With r2SCAN+rVV10, we obtain for cubic CsPbF3(110) on top of trigonal SiO2(01-11) a work per unit area to separate the interface into two free surfaces of 1.05 J/m2, a smallest cross-interface atomic separation of 1.61 Å and an interface dipole of -0.929 eV.

Calculations on cubic Cu(111) on top of cubic K2O(111) with r2SCAN+rVV10 (remark: this method failed a lab check: work of separation) yield a work per unit area to separate the interface into two free surfaces of 0.549 J/m2.

With r2SCAN+rVV10, we obtain for R-3m RbNdSe2(10-14) on F-43m AlP(110) a work per unit area to separate the interface into two free surfaces of 0.439 J/m2, a smallest cross-interface atomic separation of 2.49 Å and an interface dipole of -1.11 eV.

Calculations on P-3m1 CaMg2N2(10-11) on R-3c Al2O3(01-12), fit 2 with r2SCAN+rVV10 yield a work per unit area to separate the interface into two free surfaces of 1.60 J/m2, a smallest cross-interface atomic separation of 1.91 Å and an interface dipole of -1.51 eV.